When a B atom occupying a Zn lattice site in tetragonal O$_{4}$SiZn$_{2}$ (space group #122) (sublattice concentration 1/12) is calculated with PBEsol (remark: doubtful), the ΔE$_{sub}$ is 0.97 eV.

When an Ir atom occupying a Pd lattice site in orthorhombic PdSe$_{2}$ (space group #61) (sublattice concentration 1/8) is calculated with LDA (remark: doubtful: it includes the strain energy of another functional's geometry), the ΔE$_{sub}$ is 0.29 eV.

We ran r2SCAN on Mn substituting for Nb in Sr2AlNbO6 (space group Fm-3m) (1 in 4) and found that its ΔE$_{sub}$ is 5.72 eV.

We ran r²SCAN+SOC on a Ga atom occupying an Au lattice site (4-fold site) in tetragonal Au$_{3}$Ba$_{2}$PdZn$_{4}$ (space group #115) (sublattice concentration 1/12) (remark: doubtful: it includes the strain energy of another functional's geometry) and found that its ΔE$_{sub}$ is 0.56 eV.

When a Ge atom occupying an Ag lattice site in L12 Ag$_{3}$In (sublattice concentration 1/24) is calculated with LDA (remark: doubtful: it includes the strain energy of another functional's geometry), the ΔE$_{sub}$ is 0.52 eV.

When a S atom occupying an O lattice site in cubic AsBa$_{2}$O$_{6}$Sc (space group #225) (sublattice concentration 1/24) is calculated with SevenNet-0+D3(BJ) (machine-learned potential), the ΔE$_{sub}$ is 3.61 eV.

When a B atom occupying a C lattice site (next to 3 Hf, 1 Nb and 2 Ta) in monoclinic C$_{8}$Hf$_{3}$NbTa$_{4}$ (space group #10) (sublattice concentration 1/16) is calculated with PBEsol, the ΔE$_{sub}$ is 0.53 eV.

When an Al atom occupying an In lattice site (3-fold site) in rhombohedral In$_{3}$Se$_{4}$ (space group #166) (sublattice concentration 1/12) is calculated with MACE-MPA-0 (machine-learned potential) (remark: doubtful: it includes the strain energy of another functional's geometry), the ΔE$_{sub}$ is -0.43 eV.